methylated amorphous SiO2 (a model of SiOCH), with 2.8 Si-CH3 and 1.4 OH per nm², reaction O-H* + Cu(hfac)2 → O-Cu(hfac)* + Hhfac (Cu(hfac)2 = bis(hexafluoroacetylacetonato)copper) at a full inhibitor layer of (dimethylamino)trimethylsilane (bound by SiMe3(NMe2) + H* → SiC3H9* + C2H7N; 0.7 per nm²), 1.45 nm² cell, gas at 10 Pa by transition-state theory on rev-vdW-DF2//r2SCAN+rVV10 (remark: not checked against measurements; crowded by its periodic images; no saddle was found; one patch of a glass that a learned potential made; the products lie above the transition state; the slab may have a lower form; with estimated vibrations) -> log₁₀ of the net reaction rate per surface site (s⁻¹) at 150 °C, side reactions ignored -10.0, log₁₀ of the net reaction rate per surface site (s⁻¹) at 250 °C, side reactions ignored -7.5, log₁₀ of the net reaction rate per surface site (s⁻¹) at 350 °C, side reactions ignored -5.9
clean (0001) facet of Ru, reaction [C5H6O2]H* + CoCp2 → [C5H6O2]Co(C5H5)* + CpH (CoCp2 = bis(cyclopentadienyl)cobalt) at a full inhibitor layer of acetylacetone (enol) (bound by Hacac → C5H7O2* + ½ H2; 2.5 per nm²), less one molecule per cell,, surface cell area 1.57 nm², p = 10 Pa by transition-state theory on optB88-vdW//r2SCAN+rVV10 (remark: not checked against measurements; a structure isn't fully relaxed; from a constrained structure, not a true saddle; the final products' energy is unknown; with estimated vibrations) -> log₁₀ of the net reaction rate per surface site (s⁻¹) at 150 °C, side reactions ignored -20.8, log₁₀ of the net reaction rate per surface site (s⁻¹) at 250 °C, side reactions ignored -15.8, log₁₀ of the net reaction rate per surface site (s⁻¹) at 350 °C, side reactions ignored -13.4
TiN(111), with a full layer of O in the places of the next N, and H on one O in three, carrying the product of O-H* + Ru(acac)2(CO)2 → O-Ru(acac)(CO)2* + Hacac, H2 adsorbed, in-plane cell area 1.62 nm² by r2SCAN+rVV10 (remark: not checked against measurements; the precursor's own reaction is doubtful) -> E_ads of the molecule (negative = bound) -0.06 eV
clean (111) facet of Cu, reaction Ru(EtCp)2 → C14H17Ru* + H* (by C-H scission; Ru(EtCp)2 = bis(ethylcyclopentadienyl)ruthenium) at a full inhibitor layer of butanoic acid (bound by nPrCOOH → C4H7O2* + ½ H2; 6.1 per nm²), surface cell area 1.48 nm², p = 10 Pa by transition-state theory on rev-vdW-DF2//r2SCAN+rVV10 (remark: not checked against measurements; a surface atom is drawn up, over an unknown barrier; from a constrained structure, not a true saddle; with estimated vibrations) -> Arrhenius parameter Ea for the rate constant from the adsorbed state at 250 °C 3.91 eV, log10 k_fwd (k_fwd in s⁻¹, adsorbed reactant) at 250 °C -23.8, log10 of the probability of reaction per gas-surface collision at 250 °C -38.8
bare TiSi₂ (C54) (001), reaction C4H9S* → C4H9* + S* at a full inhibitor layer of butanethiol (bound by BuSH → C4H9S* + H*; 5.1 per nm²), in-plane cell area 1.57 nm² by r2SCAN+rVV10 (remark: the slab has a lower form) -> dTS(S–C) of the bond cleaved in the reaction 2.60 Å, lower bound on the imaginary frequency along the reaction coordinate at the transition state 181 1/cm
adsorbate-free amorphous Al₂O₃, reaction RuCp2 → Ru(C5H5)* + C5H5* (RuCp2 = bis(cyclopentadienyl)ruthenium), surface cell area 1.11 nm², p = 10 Pa by transition-state theory on r2SCAN+rVV10 (remark: this method missed its lab check on sticking probabilities; a lower path may exist; one patch of a glass that a learned potential made) -> log10(k_−1/s⁻¹) for the reverse step at 250 °C 3.0
wz-CoO(0001) (5.7 μ2-OH per nm², standing in for Co's native oxide) compared with amorphous SiO₂ (4.1 OH per nm²), initial uptake of Mo(C6H6)2 with no inhibitor, 10 Pa precursor partial pressure by transition-state theory on r2SCAN+rVV10 (no better than guessing on published processes) (remark: this method missed its lab check on sticking probabilities; first steps on ideal surfaces, not a film's selectivity; one patch of a glass that a learned potential made; the limits are for a further step that takes 1 s or no time; the slab has a lower form; this approach missed its lab check on selectivity; uptake on SiO2 may be too low; uptake on oxidised Co may be too low) -> lower limit of log10 of the uptake rate on oxidized Co over that on SiO₂ at 150 °C -2.2, lower limit of log10 of the uptake rate on oxidized Co over that on SiO₂ at 250 °C -1.6, lower limit of log10 of the uptake rate on oxidized Co over that on SiO₂ at 350 °C -1.3, log10(rox-Co/r_SiO₂) upper bound (150 °C) 0.8, log10(rox-Co/r_SiO₂) upper bound (250 °C) 3.4, log10(rox-Co/r_SiO₂) upper bound (350 °C) 5.1
bare W(110), reaction MoCl5 → MoCl5* (between the inhibitors) at a full inhibitor layer of C6H6 (bound by C6H6 → C6H5* + ½ H2; 2.7 per nm²), 1.48 nm² cell, gas at 10 Pa by transition-state theory on rev-vdW-DF2//r2SCAN+rVV10 (remark: not checked against measurements; each molecule is taken to wait as the bound ion; from a constrained structure, not a true saddle; the adsorbed precursor is ionized, so this holds only at about one per cell; the inhibitors move aside, over an unknown barrier; the product can fall back, so it assumes a further step that takes 1 s; the top may be a constrained point on the way into the layer; the top may be too high; with estimated vibrations) -> log₁₀ of the net reaction rate per surface site (s⁻¹) at 250 °C, side reactions ignored -1.2